crystal; symmetry; method; result
Y8Ge5Te; No. 82; DFT-r2SCAN; "plasma frequency ωp 1.43 eV; rms Fermi velocity ⟨v_F²⟩^(1/2) 1.96 ×10⁵ m/s; ρ0 × λ 50.3 ×10⁻¹⁶ Ω m²; minimum unscreened plasma frequency 1.34 eV; largest principal plasma frequency 1.61 eV; ρλ product along the best axis 40.8 ×10⁻¹⁶ Ω m²"
Rh3Bi2Te2; P21/c; DFT-r2SCAN; "plasma frequency ωp 2.48 eV; rms Fermi velocity ⟨v_F²⟩^(1/2) 2.62 ×10⁵ m/s; ρ0 × λ 23.4 ×10⁻¹⁶ Ω m²; minimum unscreened plasma frequency 2.11 eV; largest principal plasma frequency 2.96 eV; ρλ product along the best axis 17.8 ×10⁻¹⁶ Ω m²"
Ti2C; Pnma; DFT-r2SCAN; "plasma frequency ωp 3.05 eV; rms Fermi velocity ⟨v_F²⟩^(1/2) 2.66 ×10⁵ m/s; ρ0 × λ 15.0 ×10⁻¹⁶ Ω m²; minimum unscreened plasma frequency 2.53 eV; largest principal plasma frequency 3.84 eV; ρλ product along the best axis 9.97 ×10⁻¹⁶ Ω m²"
Zr4Bi2AsP; No. 164; DFT-r2SCAN; "plasma frequency ωp 2.19 eV; rms Fermi velocity ⟨v_F²⟩^(1/2) 3.73 ×10⁵ m/s; ρ0 × λ 43.4 ×10⁻¹⁶ Ω m²; minimum unscreened plasma frequency 1.86 eV; largest principal plasma frequency 2.34 eV; ρλ product along the best axis 37.6 ×10⁻¹⁶ Ω m²"
Ca3Ni2Ge3; No. 63; DFT-r2SCAN; "plasma frequency ωp 3.39 eV; rms Fermi velocity ⟨v_F²⟩^(1/2) 3.63 ×10⁵ m/s; ρ0 × λ 17.4 ×10⁻¹⁶ Ω m²; minimum unscreened plasma frequency 2.55 eV; largest principal plasma frequency 4.57 eV; ρλ product along the best axis 10.3 ×10⁻¹⁶ Ω m²"
Sr2Pt6GeP; No. 59; DFT-r2SCAN; "plasma frequency ωp 3.36 eV; rms Fermi velocity ⟨v_F²⟩^(1/2) 4.55 ×10⁵ m/s; ρ0 × λ 21.8 ×10⁻¹⁶ Ω m²; minimum unscreened plasma frequency 2.93 eV; largest principal plasma frequency 3.61 eV; ρλ product along the best axis 18.4 ×10⁻¹⁶ Ω m²"
MgTi2Ga2; No. 127; DFT-r2SCAN; "plasma frequency ωp 1.56 eV; rms Fermi velocity ⟨v_F²⟩^(1/2) 2.18 ×10⁵ m/s; ρ0 × λ 47.3 ×10⁻¹⁶ Ω m²; minimum unscreened plasma frequency 1.48 eV; largest principal plasma frequency 1.60 eV; ρλ product along the best axis 43.9 ×10⁻¹⁶ Ω m²"
EuZn2Si2; No. 139; DFT-r2SCAN; "plasma frequency ωp 3.52 eV; rms Fermi velocity ⟨v_F²⟩^(1/2) 6.31 ×10⁵ m/s; ρ0 × λ 27.9 ×10⁻¹⁶ Ω m²; minimum unscreened plasma frequency 3.04 eV; largest principal plasma frequency 3.74 eV; ρλ product along the best axis 25.8 ×10⁻¹⁶ Ω m²"
LaWN3; No. 99; DFT-r2SCAN; "plasma frequency ωp 1.26 eV; rms Fermi velocity ⟨v_F²⟩^(1/2) 3.42 ×10⁵ m/s; ρ0 × λ 147 ×10⁻¹⁶ Ω m²; minimum unscreened plasma frequency 0.13 eV; largest principal plasma frequency 1.54 eV; ρλ product along the best axis 98.3 ×10⁻¹⁶ Ω m²"
AgAu3Al; No. 14; DFT-r2SCAN; "plasma frequency ωp 4.84 eV; rms Fermi velocity ⟨v_F²⟩^(1/2) 7.57 ×10⁵ m/s; ρ0 × λ 17.0 ×10⁻¹⁶ Ω m²; minimum unscreened plasma frequency 4.60 eV; largest principal plasma frequency 4.99 eV; ρλ product along the best axis 15.8 ×10⁻¹⁶ Ω m²"
CaLa4S5; I4/m; r2SCAN+rVV10; "plasma frequency ωp 4.29 eV; rms Fermi velocity ⟨v_F²⟩^(1/2) 6.27 ×10⁵ m/s; ρ0 × λ 17.9 ×10⁻¹⁶ Ω m²; minimum unscreened plasma frequency 3.98 eV; largest principal plasma frequency 4.84 eV; ρλ product along the best axis 14.3 ×10⁻¹⁶ Ω m²"
LaYCuZn; No. 216; DFT-r2SCAN; "plasma frequency ωp 4.09 eV; rms Fermi velocity ⟨v_F²⟩^(1/2) 4.90 ×10⁵ m/s; ρ0 × λ 14.8 ×10⁻¹⁶ Ω m²"
YRu4Si2; No. 136; DFT-r2SCAN; "plasma frequency ωp 2.91 eV; rms Fermi velocity ⟨v_F²⟩^(1/2) 2.49 ×10⁵ m/s; ρ0 × λ 16.3 ×10⁻¹⁶ Ω m²; minimum unscreened plasma frequency 2.87 eV; largest principal plasma frequency 2.93 eV; ρλ product along the best axis 15.5 ×10⁻¹⁶ Ω m²"
La4Ag3Au; No. 6; DFT-r2SCAN; "plasma frequency ωp 2.32 eV; rms Fermi velocity ⟨v_F²⟩^(1/2) 3.11 ×10⁵ m/s; ρ0 × λ 31.0 ×10⁻¹⁶ Ω m²; minimum unscreened plasma frequency 2.17 eV; largest principal plasma frequency 2.43 eV; ρλ product along the best axis 29.2 ×10⁻¹⁶ Ω m²"
MoPd5Ag2; No. 139; DFT-r2SCAN; "plasma frequency ωp 3.44 eV; rms Fermi velocity ⟨v_F²⟩^(1/2) 3.38 ×10⁵ m/s; ρ0 × λ 15.8 ×10⁻¹⁶ Ω m²; minimum unscreened plasma frequency 2.68 eV; largest principal plasma frequency 3.77 eV; ρλ product along the best axis 13.6 ×10⁻¹⁶ Ω m²"
MgTi5N6; No. 12; DFT-r2SCAN; "plasma frequency ωp 4.91 eV; rms Fermi velocity ⟨v_F²⟩^(1/2) 5.10 ×10⁵ m/s; ρ0 × λ 11.2 ×10⁻¹⁶ Ω m²; minimum unscreened plasma frequency 3.92 eV; largest principal plasma frequency 5.73 eV; ρλ product along the best axis 8.47 ×10⁻¹⁶ Ω m²"
TbNiSb2; No. 129; DFT-r2SCAN; "plasma frequency ωp 4.06 eV; rms Fermi velocity ⟨v_F²⟩^(1/2) 5.08 ×10⁵ m/s; ρ0 × λ 17.0 ×10⁻¹⁶ Ω m²; minimum unscreened plasma frequency 2.54 eV; largest principal plasma frequency 4.63 eV; ρλ product along the best axis 13.4 ×10⁻¹⁶ Ω m²"
YZrSi2; No. 38; DFT-r2SCAN; "plasma frequency ωp 3.23 eV; rms Fermi velocity ⟨v_F²⟩^(1/2) 4.57 ×10⁵ m/s; ρ0 × λ 22.0 ×10⁻¹⁶ Ω m²; minimum unscreened plasma frequency 2.32 eV; largest principal plasma frequency 4.35 eV; ρλ product along the best axis 12.3 ×10⁻¹⁶ Ω m²"
FeCoIr2; No. 119; DFT-r2SCAN; "plasma frequency ωp 4.61 eV; rms Fermi velocity ⟨v_F²⟩^(1/2) 3.45 ×10⁵ m/s; ρ0 × λ 8.72 ×10⁻¹⁶ Ω m²; minimum unscreened plasma frequency 4.17 eV; largest principal plasma frequency 4.82 eV; ρλ product along the best axis 8.12 ×10⁻¹⁶ Ω m²"
Zr3Ni12Ga; No. 123; DFT-r2SCAN; "plasma frequency ωp 2.00 eV; rms Fermi velocity ⟨v_F²⟩^(1/2) 2.16 ×10⁵ m/s; ρ0 × λ 37.5 ×10⁻¹⁶ Ω m²; minimum unscreened plasma frequency 1.53 eV; largest principal plasma frequency 2.20 eV; ρλ product along the best axis 31.2 ×10⁻¹⁶ Ω m²"
NiAuGe2; No. 164; DFT-r2SCAN; "plasma frequency ωp 6.16 eV; rms Fermi velocity ⟨v_F²⟩^(1/2) 7.64 ×10⁵ m/s; ρ0 × λ 10.5 ×10⁻¹⁶ Ω m²; minimum unscreened plasma frequency 4.77 eV; largest principal plasma frequency 6.75 eV; ρλ product along the best axis 9.23 ×10⁻¹⁶ Ω m²"
ScZr2InC; P4/mmm; DFT-r2SCAN; "plasma frequency ωp 3.58 eV; rms Fermi velocity ⟨v_F²⟩^(1/2) 4.49 ×10⁵ m/s; ρ0 × λ 17.3 ×10⁻¹⁶ Ω m²; minimum unscreened plasma frequency 3.48 eV; largest principal plasma frequency 3.77 eV; ρλ product along the best axis 15.4 ×10⁻¹⁶ Ω m²"
Pd2AuZn4; No. 139; DFT-r2SCAN; "plasma frequency ωp 6.00 eV; rms Fermi velocity ⟨v_F²⟩^(1/2) 8.83 ×10⁵ m/s; ρ0 × λ 12.9 ×10⁻¹⁶ Ω m²; minimum unscreened plasma frequency 4.75 eV; largest principal plasma frequency 6.53 eV; ρλ product along the best axis 11.2 ×10⁻¹⁶ Ω m²"
ScTe5; No. 8; r2SCAN+rVV10; "plasma frequency ωp 3.01 eV; rms Fermi velocity ⟨v_F²⟩^(1/2) 6.81 ×10⁵ m/s; ρ0 × λ 37.7 ×10⁻¹⁶ Ω m²; minimum unscreened plasma frequency 1.17 eV; largest principal plasma frequency 4.11 eV; ρλ product along the best axis 19.5 ×10⁻¹⁶ Ω m²"
Sc5CoPd4; No. 123; DFT-r2SCAN; "plasma frequency ωp 5.38 eV; rms Fermi velocity ⟨v_F²⟩^(1/2) 5.96 ×10⁵ m/s; ρ0 × λ 10.7 ×10⁻¹⁶ Ω m²; minimum unscreened plasma frequency 4.33 eV; largest principal plasma frequency 5.84 eV; ρλ product along the best axis 9.32 ×10⁻¹⁶ Ω m²"
BaPt3P3; No. 223; DFT-r2SCAN; "plasma frequency ωp 4.51 eV; rms Fermi velocity ⟨v_F²⟩^(1/2) 5.10 ×10⁵ m/s; ρ0 × λ 13.4 ×10⁻¹⁶ Ω m²"
Ba2Pd7Al12; No. 174; DFT-r2SCAN; "plasma frequency ωp 3.12 eV; rms Fermi velocity ⟨v_F²⟩^(1/2) 3.80 ×10⁵ m/s; ρ0 × λ 22.1 ×10⁻¹⁶ Ω m²; minimum unscreened plasma frequency 1.96 eV; largest principal plasma frequency 4.63 eV; ρλ product along the best axis 11.4 ×10⁻¹⁶ Ω m²"
Y2TaRh4Ge3; No. 115; DFT-r2SCAN; "plasma frequency ωp 2.38 eV; rms Fermi velocity ⟨v_F²⟩^(1/2) 2.82 ×10⁵ m/s; ρ0 × λ 26.7 ×10⁻¹⁶ Ω m²; minimum unscreened plasma frequency 1.33 eV; largest principal plasma frequency 2.76 eV; ρλ product along the best axis 19.8 ×10⁻¹⁶ Ω m²"
SrRh2SiP; No. 107; DFT-r2SCAN; "plasma frequency ωp 3.61 eV; rms Fermi velocity ⟨v_F²⟩^(1/2) 4.23 ×10⁵ m/s; ρ0 × λ 16.9 ×10⁻¹⁶ Ω m²; minimum unscreened plasma frequency 3.52 eV; largest principal plasma frequency 3.77 eV; ρλ product along the best axis 16.6 ×10⁻¹⁶ Ω m²"
Ta2Co3Au2; No. 166; DFT-r2SCAN; "plasma frequency ωp 3.03 eV; rms Fermi velocity ⟨v_F²⟩^(1/2) 3.30 ×10⁵ m/s; ρ0 × λ 18.6 ×10⁻¹⁶ Ω m²; minimum unscreened plasma frequency 2.92 eV; largest principal plasma frequency 3.24 eV; ρλ product along the best axis 17.5 ×10⁻¹⁶ Ω m²"
Nb12WAl3; Pmmm; DFT-r2SCAN; "plasma frequency ωp 2.93 eV; rms Fermi velocity ⟨v_F²⟩^(1/2) 2.48 ×10⁵ m/s; ρ0 × λ 15.5 ×10⁻¹⁶ Ω m²; minimum unscreened plasma frequency 2.68 eV; largest principal plasma frequency 3.07 eV; ρλ product along the best axis 14.3 ×10⁻¹⁶ Ω m²"
MoZnAl2; No. 139; DFT-r2SCAN; "plasma frequency ωp 2.05 eV; rms Fermi velocity ⟨v_F²⟩^(1/2) 5.82 ×10⁵ m/s; ρ0 × λ 68.6 ×10⁻¹⁶ Ω m²; minimum unscreened plasma frequency 2.02 eV; largest principal plasma frequency 2.07 eV; ρλ product along the best axis 66.0 ×10⁻¹⁶ Ω m²"